Nb adatom on free-standing 1L 1H-WS2 with one top-face S atom exchanged for O (as adsorbed, bottom-side approach) was studied in r2SCAN+rVV10 (remark: this method missed its lab check), where its z − z_mid, with z_mid the mid-plane of the sheet equals -3.02 angstrom.